formula & space group & functional & formation energy [eV per atom] \\
\hline
Hf$_2$Zr$_4$B$_3$C & C2 & TM & -0.51 \\